Formula, Symmetry, Case, Method, Remark, Result, measured
defect chalcopyrite manganese gallium selenide, -, "Ag_Mn, on 1 of 5 sublattice sites", PET-OMat-S (machine-learned potential), -, substitution energy 0.75 eV, -
platinum gallium germanide (Pt₆Ga₈Ge), R3̄, "Fe_Pt, on 1 of 12 sublattice sites", HISS, -, density of states within about 0.4 eV of the Fermi level 0.184 states/eV per atom, -
L10 NiFe, P4/mmm, -, GGA-PBEsol, -, density of states within about 0.4 eV of the Fermi level 0.815 states/eV per atom; spin polarisation near the Fermi level -24.07 %; largest spin moment on one atom 2.598 μB, "Fe0.5Ni0.5 (alloy, Fm-3m): ordered moment = 2.6 μB (for Fe, neutron diffraction and magnetometry)"
Ca-Ag-In compound Ca₂AgIn, Fm3̄m, "(110) facet, 10.5 Å thick film", v2-sregTM, -, density of states within about 0.2 eV of the Fermi level 0.701 states/eV per atom, -
lithium ruthenium oxide (LiRuO₃), Pnma, "(001) facet, 10.0 Å thick film", HSEsol, doubtful, electron affinity 5.89 eV, -
β-UNiO₄, -, "Ni_U×, simulation box of 24 atoms", HSE06 hybrid DFT, -, calculated gap between filled and empty levels 0.000 eV; net spin moment of the cell 6 μB; largest spin moment on one atom 1.434 μB, -
Ti₃VCN₃, R3m, "O_N (site 2 of 3), on 1 of 12 sublattice sites", r2SCAN meta-GGA, -, density of states within about 0.4 eV of the Fermi level 0.390 states/eV per atom, -
Ir₂O₂F₃, -, "film with its surfaces parallel to the (001) planes, film thickness ~11 Å, plane indexed on the ordered lattice, Br replacing the outermost F atoms", GAM, -, spin polarisation near the Fermi level 7.65 %; largest spin moment on one atom 0.855 μB, -
lithium calcium cobalt hydride (LiCaCoH₆), -, "film with its surfaces parallel to the (110) planes, ≈9 Å thick, H → Cl substitution at the outermost H sites", HSE06 hybrid DFT, -, net moment 0.03 μB per atom, -
Ta-Co compound Ta₄Co₅, I4/mmm, "(100) facet, 12.0 Å thick film", HSE06 hybrid DFT, -, calculated band gap 0.00 eV, -
Mn-Au-Cu-Al compound MnAuCuAl, F4̄3m, "(110) facet, 4.3 Å thick film", DFT-LDA, doubtful, spin polarisation near the Fermi level -19.29 %, -
SnPt2O6, -, "neutral O vacancy (next to 3 Pt) in a sheet, 27-atom cell", GAM, doubtful, electron affinity 5.94 eV, -